We ran r²SCAN (VASP, four layers) on oxygen adsorbed on Y(0001) (remark: may be unconverged) and found that its ΔWF at 1/4 ML coverage is 0.13 eV.